Simulation summary

Q: What does r2SCAN meta-GGA give for triclinic hilgardite (Ca$_{2}$B$_{5}$O$_{9}$Cl·H$_{2}$O) (space group P1)?
A: The VB1–VB2 splitting is 0.17 eV.

Task: estimate the r2SCAN meta-GGA result for TaFeGe (space group Pnma).
Answer: heat of formation -0.3 eV per atom

Task: estimate the r²SCAN+rVV10 result for C16H10N4 (space group P21/c).
Answer: mean Bader basin volume V$_{Bader}$ of C 9.7 Å³, mean Bader basin volume V$_{Bader}$ of H 6.0 Å³ and mean Bader basin volume V$_{Bader}$ of N 15.7 Å³

Q: What does r2SCAN meta-GGA give for La$_{3}$Cu$_{2}$In (space group P4/mmm)?
A: The interband part of Im ε(ω) at a photon energy of 0.5 eV is 63, the interband part of Im ε(ω) at a photon energy of 0.75 eV is 35, the interband part of Im ε(ω) at a photon energy of 1 eV is 25, the interband part of Im ε(ω) at a photon energy of 1.25 eV is 26, the interband part of Im ε(ω) at a photon energy of 1.5 eV is 22 and the interband part of Im ε(ω) at a photon energy of 2 eV is 19.

Task: estimate the r2SCAN meta-GGA result for PdAg (space group I4$_{1}$/amd).
Answer: σ$_{abs}$/V for a small spherical nanoparticle in water at λ = 400–700 nm 20 μm²/μm³ and σ$_{abs}$/V for a small spherical nanoparticle in water at λ = 700–1350 nm 5.1 μm²/μm³

Task: estimate the r2SCAN meta-GGA result for Ca2Ni3CuGa4 (space group P-4m2).
Answer: Ga 4p electron count per atom (filled states) 2.6 and gallium 4p band centre (filled states only, Fermi level at zero) -2.79 eV

Q: What does r2SCAN meta-GGA give for Na4Np3TaN8 (space group R-3m)?
A: The plasma energy is 1.24 eV, the r.m.s. Fermi speed is 2.56 ×10⁵ m/s, the electrical resistivity times electron MFP is 88.3 ×10⁻¹⁶ Ω m², the ω$_{p}$,min is 0.19 eV, the ω$_{p}$,max is 1.52 eV and the best-axis ρλ is 59.5 ×10⁻¹⁶ Ω m².

Q: What does r2SCAN meta-GGA give for TiAgZn$_{2}$ (space group Fm$\bar{3}$m)?
A: The heat of formation is -0.1 eV per atom.

Q: What does r²SCAN+rVV10 give for C$_{30}$H$_{24}$CoN$_{4}$O$_{8}$ (space group P$\bar{1}$)?
A: The pressure derivative of the band gap is -29.1 meV/GPa, the calculated ∂E$_{g}$/∂(ln V) is 0.41 eV, the calculated volume deformation potential of the minimum direct band gap is 0.33 eV and the hydrostatic bulk modulus is 14.0 GPa.

Q: What does r2SCAN meta-GGA give for Pd$_{5}$BiSb (space group P4/mmm)?
A: The cell volume per atom is 18 Å^3/atom.

Q: What does r2SCAN meta-GGA give for Y$_{4}$GaN$_{3}$ (space group P6$_{3}$/mmc)?
A: The G is 83.8 GPa, the elastic modulus (E) is 205 GPa, the Poisson ratio is 0.22, the mass density is 5.64 g/cc, the hydrostatic bulk modulus is 123 GPa and the universal anisotropy index A^U is 0.02.

Q: What does r²SCAN+U give for buetschliite-type K$_{2}$Mn(SeO$_{3}$)$_{2}$?
A: The largest spin magnetic moment in an atom-centered sphere is 4.31 μ_B.

Q: What does r2SCAN meta-GGA give for UPtSn (space group P$\bar{6}$2m)?
A: The Sn 5s electron count per atom (filled states) is 1.3, the tin 5s band centre (filled states only, Fermi level at zero) is -8.02 eV, the Sn 5p electron count per atom (filled states) is 2.6 and the tin 5p band centre (filled states only, Fermi level at zero) is -3.42 eV.

Q: What does r2SCAN meta-GGA give for Pd$_{15}$Cu$_{4}$Ag (space group P4/mmm)?
A: The interband part of Im ε(ω) at a photon energy of 3 eV is 9.6 and the interband part of Im ε(ω) at a photon energy of 5 eV is 5.4.

Task: estimate the r2SCAN meta-GGA result for Pd$_{2}$Pt$_{5}$Cu (space group I4/mmm).
Answer: ρ × λ (worst axis) 9.87 ×10⁻¹⁶ Ω m²

Task: estimate the r2SCAN meta-GGA result for Cs$_{2}$Sn(PO$_{4}$)$_{2}$ (space group P$\bar{3}$).
Answer: heat of formation -2.3 eV per atom

Q: What does r2SCAN meta-GGA give for Hf4AuPN2 (space group P-6m2)?
A: The Hf 5d electron count per atom (filled states) is 2.8, the hafnium 5d band centre (filled states only, Fermi level at zero) is -3.36 eV, the Au 5d electron count per atom (filled states) is 9.5, the gold 5d band centre (filled states only, Fermi level at zero) is -4.84 eV, the P 3p electron count per atom (filled states) is 3.7 and the phosphorus 3p band centre (filled states only, Fermi level at zero) is -3.70 eV.

Q: What does r²SCAN+U give for Ba4SrMn2O9 (space group P321)?
A: The cell volume per atom is 16 Å^3/atom.

Q: What does r2SCAN meta-GGA give for La$_{3}$Pd$_{4}$Si$_{2}$ (space group C2/m)?
A: The bare intraband plasma frequency ħω_p is 2.95 eV, the minimum unscreened plasma energy over polarizations is 2.19 eV, the lowest plasmon frequency is 12.01 eV, the negative of the ratio of the real to the imaginary part of the permittivity at 633 nm is 0.03, the fraction of incident sunlight absorbed by an opaque specimen is 47 % and the T$_{lum}$ (film thickness 10 nm) is 35 %.

Q: What does r²SCAN+rVV10 give for InAlCl4 (space group Pnma)?
A: The hole mass along the a-axis is 1.1 m₀, the hole effective mass along [010] is 4.0 m₀ and the hole effective mass along the c axis is 4.1 m₀.

Q: What does r2SCAN meta-GGA give for AcCdPO (space group P4/nmm)?
A: The cell volume per atom is 21 Å^3/atom.

Q: What does r²SCAN+rVV10 give for C$_{13}$H$_{9}$BF$_{2}$N$_{2}$S (space group Cc)?
A: The 44 component of the elastic stiffness tensor in Voigt notation is 4.5 GPa, the 55 component of the elastic stiffness tensor in Voigt notation is 8.2 GPa, the 66 component of the elastic stiffness tensor in Voigt notation is 7.2 GPa, the 15 component of the elastic stiffness tensor in Voigt notation is 2.8 GPa, the 25 component of the elastic stiffness tensor in Voigt notation is 1.3 GPa and the 35 component of the elastic stiffness tensor in Voigt notation is 2.9 GPa.

Q: What does r2SCAN meta-GGA give for Sr$_{2}$MgAu$_{4}$Si$_{3}$ (space group P$\bar{4}$m2)?
A: The heat of formation is -0.6 eV per atom.

Task: estimate the r²SCAN+rVV10 result for RbNaMgTe$_{2}$ (space group I$\bar{4}$m2).
Answer: m$_{e}$* 0.24 m₀